compound, case, method, remark, energy of the final state relative to the initial state [eV]
a Si dangling bond (backed by two O and one Si) near the interface of SiO2 on Si(110), "1.4 Å into the amorphous SiO2 from interface 1, total charge 0, reaction: Si• + HF → Si-F + H", HISS, "one path at one site in one model; the released atom ends up bonded, not free; not checked against measurements", -1.16
N dangling bond (backed by three Ga) near the interface of Si₃N₄ on GaN(1-100), "1.0 Å into the GaN from interface 2, total charge 0, reaction: N• + H2 → N-H + H", DFT-r2SCAN, "one path at one site in one model; the start was held apart, and is no minimum; not checked against measurements", -1.00
"Si dangling bond (backed by one Ge, one O and one Si) near the interface of HfO2/SiO2 on Si0.75Ge0.25(001) strained to Si", "0.6 Å into the Si0.75Ge0.25 from interface 1, the upper (001) face of Si0.75Ge0.25 against SiO2, total charge 0, reaction: Si-H + HF → Si-F + H2", DFT-HSE06, one path at one site in one model; not checked against measurements, -1.55
a Si dangling bond (backed by three O) near the interface of SiO2 on the polar faces of 4H-SiC, "4.6 Å into the amorphous SiO2 from interface 1, the Si face, (0001), of 4H-SiC against SiO2, total charge 0, reaction: Si• + HF → Si-F + H", DFT-r2SCAN, "one path at one site in one model; the released atom ends up bonded, not free; an end point may not be fully relaxed; the reactants have a lower arrangement; not checked against measurements", -3.32